LDA run on BSi2P (I-42d), tin substitutional on phosphorus, 1/16 substitution (remark: doubtful: it includes the strain energy of another functional's geometry) finished: ΔE_sub = 2.73 eV
BEEF-vdW run on Hf2TiSe4Te2 (C2/m), Y substituting for Hf, 1 in 6 (remark: doubtful: it includes the strain energy of another functional's geometry) finished: ΔE_sub = -0.52 eV
r2SCAN+D3(BJ) run on IrPTe (Pca21), As substituting for P, 1 in 8 finished: ΔE_sub = 0.34 eV
optPBE-vdW run on BiRhS2 (R-3m), oxygen substitutional on sulfur, 1/14 substitution finished: ΔE_sub = -0.40 eV
r²SCAN run on MoSi2-type AlCr2, iridium substitutional on chromium, 1/18 substitution finished: ΔE_sub = -1.50 eV
r²SCAN run on HgMg3S4 (P-43m), sodium substitutional on magnesium, 1/12 substitution finished: ΔE_sub = 2.78 eV
PBEsol run on NpN (Fm-3m), Ti substituting for Np, 1 in 16 finished: ΔE_sub = -1.24 eV
vdW-DF2 run on PtNi3Al4 (I4/mmm), Sn substituting for Al, 1 in 16 (remark: doubtful: it includes the strain energy of another functional's geometry) finished: ΔE_sub = 2.45 eV